Computed values

| crystal | case | functional | remark | segregation energy from the sixth atomic layer to an adatom's place (negative if favourable) [eV] | segregation energy from the sixth atomic layer to the top atomic layer (a site that bears an adatom) (negative if favourable) [eV] | segregation energy from the sixth atomic layer to the top atomic layer (a threefold site) (negative if favourable) [eV] | segregation energy from the sixth atomic layer to the second atomic layer (negative if favourable) [eV] | segregation energy from the sixth atomic layer to the third atomic layer (negative if favourable) [eV] |
|---|---|---|---|---|---|---|---|---|
| clean adatom-covered Si(111)-(2×2) surface | neutral Te atom on Si's site, 1.54 nm² supercell | rev-vdW-DF2//r2SCAN+rVV10 | r2SCAN+rVV10 missed its lab check; includes a rearrangement of the surface | -2.85 | -1.94 | -2.23 | -0.94 | -0.58 |